| crystal | space group | system | method | remark | result |
|---|---|---|---|---|---|
| α-cristobalite SiO2(101) with 4.9 single silanols per nm² | - | etch step (*O)3Hf(OH) + HF(g) → (*O)3HfF + H2O(g) (HF replacing OH; Hf in place of the reacting Si atom), 1.63 nm² cell | rev-vdW-DF2//r2SCAN+rVV10 | not checked against measurements; a lower adsorbed state, with the proton already passed, may exist | adsorption energy before reaction (negative if bound) -0.66 eV |
| transition state in the aqueous cleavage of the As-O bond of As(OH)2-OAs(OH)2 (a cluster model of the native oxide of a III-V compound of As) by H3PO4 | - | 3 further explicit waters, etchant at 1 mol/L, direct path with no adduct; at this point: As-O forms and As-O breaks | ωB97M-V/SMD//B3LYP-D4 | - | As-O Wiberg bond order (bond to the leaving group) 0.39; intrinsic atomic orbital charge on the central As 1.38 e; intrinsic atomic orbital charge on the leaving O -0.77 e; As-O Wiberg bond order (forming bond) 0.26 |
| 3C-SiC:Ga (F-43m, 1.56% of C sites, [Ga] = 7.6×10²⁰ cm⁻³) | - | periodic neutral impurities, r2SCAN lattice of the undoped host, spin-orbit coupling neglected | TASK on r2SCAN geometries | not checked against measurements | theoretical mean energy of the second-lowest majority-spin impurity band in the gap (above the valence band edge) 1.06 eV; theoretical bottom of the second-lowest majority-spin impurity band in the gap (above the valence band edge) 0.90 eV; theoretical top of the second-lowest majority-spin impurity band in the gap (above the valence band edge) 1.22 eV; filling of the second-lowest majority-spin impurity band in the gap 100 %; share on Ga of the second-lowest majority-spin impurity band in the gap 29 %; share on Ga's neighbors of the second-lowest majority-spin impurity band in the gap 23 % |
| Si(111) capped by a monolayer of H, one on each topmost Si | - | etch step (*Si)SiH2Cl → *SiH + SiHCl(g) (SiHCl leaving), 1.15 nm^2 surface supercell | ωB97M-V//r2SCAN+rVV10 | r2SCAN+rVV10 missed its lab check on barriers; the products lie above the transition state; the saddle covers only part of the step | activation barrier 1.89 eV; overall barrier (largest rise from any state to a later one, desorption included) 2.28 eV |
| amorphous indium-zinc oxide (2:1 In:Zn) | - | Zn atom (bonded to 4 O at 1.95 to 2.05 Å) (the lower in coupling of 2 such), pristine, quenched model 1 | LAK on r2SCAN geometries | such values missed their lab check; a learned potential made the glass | quadrupole coupling C_Q of ⁶⁷Zn 17.3 MHz |
| CH3CCH(a) → CH3CC(a) + H(a) on the Ru(10-11) facet | - | - | rev-vdW-DF2 | this method missed its lab check | activation barrier from the adsorbed reactant 0.45 eV; energy of the transition state relative to the gas-phase reactant -2.86 eV |
| amorphous InGaZnO_x (In/Ga/Zn molar ratio 4/2/3) | - | O atom (bonded to 1 In, 1 Ga and 1 Zn; to 1 In, 2 Ga and 1 Zn without the defect; 2.94 Å from the defect) at an O vacancy (charge +2; the missing O was bonded to 1 In, 1 Ga and 2 Zn; nearest metals Zn at 2.1 Å, In at 2.5 Å, Ga at 2.6 Å, Zn at 2.7 Å and Zn at 3.5 Å) | r2SCAN meta-GGA | such values missed their lab check; a learned potential made the glass; includes a lasting rearrangement of the glass | quadrupole coupling C_Q of ¹⁷O 4.95 MHz; field-gradient asymmetry η 0.43 |
| underdense amorphous InGaZnO4 of density 4.75 g/cm³ | - | O atom (bonded to 3 In; 3.29 Å from the defect) at an O vacancy (charge 0; the missing O was bonded to 2 In, 1 Ga and 1 Zn; nearest metals Ga at 2.0 Å, Zn at 2.5 Å, In at 2.6 Å, In at 2.9 Å and Zn at 3.3 Å) | LAK on r2SCAN geometries | such values missed their lab check; a learned potential made the glass | quadrupole coupling C_Q of ¹⁷O 5.09 MHz |
| gas-phase dissociation SbH2(OEt) → SbH2 + OEt | - | - | ωB97M-V//ωB97X-D3(BJ) | not checked against measurements; a structure keeps a stray imaginary mode | bond dissociation energy at 0 K 2.65 eV |
| amorphous indium-gallium oxide (3:1 In:Ga) | - | O atom (neighbours Ga at 1.83 Å (which has 4 O), In at 2.09 Å (5 O), In at 2.15 Å (5 O); 3.02 Å from the defect) at an O vacancy (charge 0; the missing O was bonded to 3 In and 1 Ga; nearest metals Ga at 1.5 Å, In at 1.8 Å, In at 2.4 Å, In at 3.3 Å and Ga at 3.3 Å) | r2SCAN meta-GGA | not checked against measurements; a learned potential made the glass; with the core hole its sign may differ | initial-state O 1s binding-energy shift (relative to its element's mean in the defect-free film) -0.16 eV; initial-state O 1s binding-energy shift (relative to the same atom without the defect) -0.68 eV |
| monoclinic HfO2(-111) with hydroxyl coverages of 2.3 OH/nm² (terminal) and 2.3 OH/nm² (bridging) | - | reaction O-H* + HfCp(NMe2)3 → O-Hf(NMe2)3* + CpH (first ligand exchange), periodic surface cell, 1.31 nm² | transition-state theory on ωB97M-V//r2SCAN+rVV10 | r2SCAN+rVV10 missed its lab check on barriers; a higher saddle may lie on the way; a lower path may exist | log10 of the rate constant of crossing the barrier in s⁻¹ (from the adsorbed state, 100 °C) 2.8; log10 of the rate constant of crossing the barrier in s⁻¹ (from the adsorbed state, 200 °C) 4.9; log10 of the rate constant of crossing the barrier in s⁻¹ (from the adsorbed state, 300 °C) 6.3; log10 of the rate constant of crossing the barrier in s⁻¹ (from the adsorbed state, 400 °C) 7.2 |
| the reaction MoO2Cl2(g) + 3 CH3CH2OH(g) → Mo(s) + 3 CH3CHO(g) + 2 HCl(g) + 2 H2O(g) | - | - | CCSD(T) with measured sublimation enthalpies | - | reaction enthalpy at 298 K 1.53 eV |
| amorphous Al2O3 with 7.2 OH per nm² | - | reaction O-H* + Hf(MeCp)2Me2 → O-Hf(MeCp)2Me* + CH4 (Hf(MeCp)2Me2 = dimethylbis(methylcyclopentadienyl)hafnium), 2.22 nm² cell | r2SCAN+rVV10 | not checked against measurements; one patch of a glass that a learned potential made; the slab has a lower form | reaction energy (from the separated reactants to the adsorbed products) -2.90 eV; reaction energy (from the separated reactants to the separated products) -2.64 eV; desorption energy of the gaseous product 0.25 eV |
| Ir | Fm-3m | Sn on Ir's site at the 1/2⟨110⟩ 60° dislocation, Burgers vector 1/2⟨110⟩, line along ⟨110⟩, glide plane (111), one defect per 8.1 Å of line | DFT (PBEsol) | the same calculation in r2SCAN missed its lab check in other metals | binding energy to the dislocation (positive if they attract) 1.10 eV |
| HCOOH adsorbed on bare monoclinic ZrO2(-111) | - | coverage 0.75 per nm², intact | ωB97M-V//r2SCAN+rVV10 | at best metastable, as a reacted form is lower in r2SCAN+rVV10 | adsorption energy (negative if bound) -1.59 eV |
| gaseous Ti(OMe)3 | - | name: trimethoxotitanium | binary-encounter-Bethe (BEB) theory on Hartree-Fock orbitals with an ωB97M-V threshold | not checked against measurements; Hartree-Fock's electronic state may differ from DFT's | total electron-impact ionization cross section at 8 eV 0.0611 Å²; total electron-impact ionization cross section at 10 eV 0.196 Å²; total electron-impact ionization cross section at 12 eV 0.403 Å²; total electron-impact ionization cross section at 15 eV 1.77 Å²; total electron-impact ionization cross section at 20 eV 4.82 Å²; total electron-impact ionization cross section at 30 eV 9.94 Å² |